DFT results

r2SCAN meta-GGA predicts that F on Te's site in zinc-blende CdTe [F-43m] (charge +1, atom: Te with 4 Cd at 2.76 to 2.87 Å, 5.4 Å from the defect) has a ground-state Bader charge of Te of -0.58 e and a shift in the QTAIM atomic charge of Te from its value in the defect-free crystal of 0.02 e.